First-principles data

With r2SCAN+rVV10, we obtain for an antipolar o-Hf₀.₅Zr₀.₅O₂ (001) film (Pbca, freestanding, 6 cation layers thick) (indexed using lattice parameters 10.0, 5.2 and 5.1 Å, Hf planes alternating with Zr planes, 2 O-to-NH exchange(s) per 53 Å² on each of the two surfaces) (remark: not checked against measurements) a mean bond length of N bound to 4 cations (inside the film) of 2.10 Å and a mean Bader charge of N bound to 4 cations (inside the film) of -1.61 e.